DFT results

Formula	Symmetry	System	Method	Remark	Effective mass of electrons [m_0]
Sn4PtS10	P-3m1	-	rev-vdW-DF2	-	0.49
MgZn4S5	R3m	+1% (0001) biaxial strain	GGA-PBE	-	0.19
Zn3P2O8	C2/c	-1.2% uniaxial strain along [001]	GGA-PBE	-	0.44
Mg2PbZnTe4	R3m	on the lattice of Mg2HgZnTe4	GGA-PBE	-	0.19
rock-salt RbBr	Fm-3m	+2% biaxial strain in the (001) plane	PBE+D3(BJ)	-	0.38
CdSnO3	R32	-	RPBE	-	0.16
Pb2HfZrO6	I4mm	biaxially strained by +2% in the (110) plane, cell otherwise fixed	r²SCAN	-	0.34
B2NP	R3m	-	r²SCAN	-	0.40
LaBN2	P-1	-1.5% (010) biaxial strain	GGA-PBEsol	doubtful	1.44
aphthitalite (K3NaS2O8)	-	at 2.5 GPa	GLLB-SC	-	0.57
GaPSe4	I-4	-2.4% biaxial strain in the (001) plane	RPBE	-	1.17
alpha-GeSe	Pnma	-0.75% [001] uniaxial strain	rev-vdW-DF2	-	0.23
ZnSnO2	P4mm	-	GGA-PBEsol	doubtful	0.32
SrLa2SnO6	P21/c	at 6 GPa	GGA-PBEsol	-	0.52
ScAlN2	R-3m	-1% biaxial strain in the (11-20) plane	TPSS	doubtful	0.36
ScCu2InO4	C2/m	-1.5% (010) biaxial strain	GGA-PBEsol	-	0.52